1. Cu₇Ga₅ [P1̄]: DFT (r2SCAN) heat of formation -0.06 eV/atom